Simulation summary

H2 adsorbed on Ru(0001) precovered with 1.3 cymene per nm², 1.59 nm² cell, cymene: p-cymene by rev-vdW-DF2 (remark: an adsorbed state may be short-lived) => shortest adsorbate-to-substrate H–Ru bond distance 1.70 Å, hydrogen–hydrogen bond length in the adsorbate 0.99 Å